First-principles data

When ZnMoPt6 (P4/mmm) (on the lattice of MgMoPt6) is calculated with TPSS, the near-Fermi-level density of states (DOS, window half-width ≈ 0.2 eV) is 0.688 states/eV per atom.
We ran r2SCAN on TiNbCN (P-3m1) (with the lattice vectors of TiMoCN) and found that its near-Fermi-level density of states (DOS, window half-width ≈ 0.2 eV) is 0.369 states/eV per atom.
We ran PBEsol on MnPt4 (I4/m) (remark: not the ground state) and found that its near-Fermi-level density of states (DOS, window half-width ≈ 0.2 eV) is 1.308 states/eV per atom, its spin polarization near EF is 11.34 %, its arithmetic mean of the Voigt and Reuss shear moduli is 78.42 GPa, its VRH Young's modulus is 212.2 GPa, its C11 is 336.1 GPa and its C12 is 183.9 GPa.
We ran HSE06 on CaYCuGa (F-43m) and found that its near-Fermi-level density of states (DOS, window half-width ≈ 0.2 eV) is 0.441 states/eV per atom, its average band velocity magnitude at EF is 6.023 10⁵ m/s, its arithmetic mean of the Voigt and Reuss shear moduli is 31.28 GPa, its VRH Young's modulus is 78.73 GPa, its C11 is 78.80 GPa and its C12 is 42.08 GPa.
We ran LAK on fluorite-type AuAl2 and found that its near-Fermi-level density of states (DOS, window half-width ≈ 0.2 eV) is 0.292 states/eV per atom and its average band velocity magnitude at EF is 11.32 10⁵ m/s.
When TaW2Nb2 (I4/mmm) is calculated with r²SCAN+SOC, the near-Fermi-level density of states (DOS, window half-width ≈ 0.2 eV) is 0.842 states/eV per atom.
When MgLaPd2 (P4/mmm) is calculated with r2SCAN (remark: doubtful), the near-Fermi-level density of states (DOS, window half-width ≈ 0.2 eV) is 0.378 states/eV per atom.
When Ba4Au (Pm-3m) is calculated with LDA, the near-Fermi-level density of states (DOS, window half-width ≈ 0.2 eV) is 0.890 states/eV per atom.